Calculated properties

crystal	space group	theory	remark	electron effective mass [m₀]
KLuO₂	#194	MS2	-	0.39
Ba₃Sc₂Cu₂O₅S₂	#139	r2SCAN+D3(BJ)-ATM	-	0.46
ScIn2YN4	C2/m	LDA	doubtful	0.58
Mg₂ZnCdSe₄	#8	PBEsol	-	0.14
La2TaVO8	I-4m2	PBEsol	-	1.60
Cs₂Ca₂SbBi	#99	PBEsol	-	0.19
Al₄NPSbAs	#82	mBJ	doubtful	0.32
SrScTe3	C2/m	PBEsol	doubtful	0.87
KRbAg₂O₄	#38	LDA	-	1.08
KRhSe₂	#166	r2SCAN	-	0.34
Sr4OSe3	R-3m	r2SCAN	-	0.42
Ti2Sn2O7	C2/m	LDA	-	0.15